First-principles data

| Crystal | Space group | Case | Method | Remark | Result |
|---|---|---|---|---|---|
| a-InGaZnO4 (cooling rate 3 K/ps) | - | O atom (neighbours Zn at 1.85 Å (which has 4 O), Ga at 1.91 Å (5 O), In at 2.21 Å (6 O); 2.18 Å from the defect) at an O vacancy holding one H (charge +1; as H on metal; the missing O was bonded to 1 In, 1 Ga and 2 Zn; nearest metals Ga at 1.9 Å, Zn at 2.1 Å, Zn at 2.5 Å, In at 2.6 Å and Ga at 3.5 Å) | LAK ΔSCF on r²SCAN geometries | not checked against measurements; a learned potential made the glass; without the cell's charged background, about 0.2 eV higher per unit of positive charge | O 1s XPS binding energy shift vs. the mean over O atoms in the defect-free film -0.66 eV |
| amorphous La2O3 on amorphous HfO2 | - | O atom (bonded to 2 Hf at 2.08 Å and 1 La at 2.57 Å; 0.3 Å into the amorphous La2O3 from the interface) in a stack | HSE06 ΔSCF | atoms' shifts narrowly missed their lab check; one small model of the interface | E_B − ⟨E_B⟩ for O 1s (average taken inside the amorphous La2O3) 1.01 eV |
| amorphous Al2O3 on amorphous Si3N4 | - | O atom (bonded to 3 Al at 1.80 to 1.87 Å; 4.6 Å into the amorphous Al2O3 from the interface) in a stack | HSE06 ΔSCF | atoms' shifts narrowly missed their lab check; one small model of the interface | E_B − ⟨E_B⟩ for O 1s (average taken inside the amorphous Al2O3) -0.48 eV |
| TiN(001)/monoclinic ZrO2(010)/TiN(001) capacitor with excess oxygen (5.5 atoms/nm²) | - | O atom (bonded to 1 Ti at 1.78 Å and 1 Zr at 2.04 Å with an angle of 149°; 2.0 Å from the defect's centre; 2.0 Å into the monoclinic ZrO2(010) from the electrode's outer plane) at a Ti vacancy (in the electrode's outer plane) in a stack | r²SCAN ΔSCF | atoms' shifts narrowly missed their lab check; one small model of the interface; includes a wider rearrangement of the stack; atoms move off their sites; the shift's zero is unsure by a few tenths of an eV | O 1s core-level shift relative to the mean binding energy 3 to 5.5 Å from the metal in defect-free monoclinic ZrO2(010) -0.32 eV |
| a-InGaZnO (In:Ga:Zn = 5:1:3) | - | O atom (neighbours Ga at 1.82 Å (which has 4 O), In at 2.08 Å (5 O), In at 2.18 Å (6 O)), defect-free, melt-quenched sample 3 | HSE06 ΔSCF on r²SCAN geometries | not checked against measurements; a learned potential made the glass | O 1s XPS binding energy shift vs. the mean over O atoms in the defect-free film -0.01 eV |
| monoclinic hafnium dioxide | P2_1/c | substitutional W on the Hf site, charge +2, atom: O with 1 W at 1.87 Å and 2 Hf at 2.20 to 2.26 Å, 1.9 Å from the defect | HSE06 ΔSCF on r²SCAN geometries | such values missed their lab check | O 1s BE shift referenced to the same crystallographic site in the pristine host 1.43 eV; O 1s core-level shift with respect to the site-averaged pristine bulk value 1.17 eV |
| amorphous In-Ga-Zn oxide (In:Ga:Zn = 4:2:3) | - | O atom (neighbours In at 2.10 Å (which has 6 O), In at 2.15 Å (5 O), In at 2.27 Å (6 O), In at 2.28 Å (5 O); 2.4 Å from the defect) at interstitial H (charge -1; as H on metal; nearest metals In at 1.8 Å, In at 2.0 Å, Ga at 2.1 Å, In at 2.6 Å and In at 3.5 Å) | LAK ΔSCF on r²SCAN geometries | not checked against measurements; a learned potential made the glass; usually not the lowest form at this charge; without the cell's charged background, about 0.2 eV higher per unit of positive charge | O 1s XPS binding energy shift vs. the mean over O atoms in the defect-free film -0.56 eV |
| α-aluminium oxide | R-3c | substitutional S on the O site, charge 0, atom: O with 4 Al at 1.83 to 2.09 Å, 2.7 Å from the defect | PBEsol ΔSCF on r²SCAN geometries | such values missed their lab check | E_B(O 1s) − E_B(O 1s, perfect crystal) -0.33 eV |
| amorphous indium zinc oxide with an atomic In:Zn ratio of 1:3 | - | O atom (neighbours Zn at 1.94 Å (which has 4 O), Zn at 2.02 Å (5 O), Zn at 2.03 Å (4 O), Zn at 2.07 Å (4 O)), defect-free, melt-quenched sample 2 | r²SCAN ΔSCF | not checked against measurements; a learned potential made the glass | O 1s XPS binding energy shift vs. the mean over O atoms in the defect-free film 0.38 eV |
| amorphous gallium zinc oxide with an atomic Ga:Zn ratio of 1:1 | - | O atom (neighbours Ga at 1.84 Å (which has 4 O), Zn at 1.92 Å (4 O), Zn at 2.10 Å (4 O), Zn at 2.21 Å (4 O); 2.52 Å from the defect) at interstitial H (charge -1; as H on metal; nearest metals Zn at 1.7 Å, Zn at 1.8 Å, Ga at 2.5 Å, Zn at 3.1 Å and Ga at 3.3 Å) | HSE06 ΔSCF on r²SCAN geometries | not checked against measurements; a learned potential made the glass; usually not the lowest form at this charge; without the cell's charged background, about 0.2 eV higher per unit of positive charge | O 1s XPS binding energy shift vs. the mean over O atoms in the defect-free film -0.56 eV |
| HfO2/SiO2 on Si(001) (model 2) | - | O atom (bonded to 1 Si at 1.64 Å and 2 Hf at 2.23 to 2.28 Å; 0.7 Å into the amorphous HfO2 from the SiO2/HfO2 interface nearest the channel's lower face) in a stack | r²SCAN ΔSCF on HSE06 geometries | atoms' shifts narrowly missed their lab check; one small model of the interface; includes this model's interface dipole | O 1s core-level shift relative to the mean binding energy inside the amorphous SiO2 on the channel's top face -1.36 eV |
| a-InGaZnO (In:Ga:Zn = 3:1:2) | - | O atom (neighbours Zn at 1.87 Å (which has 4 O), Ga at 1.97 Å (5 O), In at 2.13 Å (6 O), In at 2.34 Å (7 O)), defect-free, melt-quenched sample 6 | r²SCAN ΔSCF | not checked against measurements; a learned potential made the glass | O 1s XPS binding energy shift vs. the mean over O atoms in the defect-free film 0.18 eV |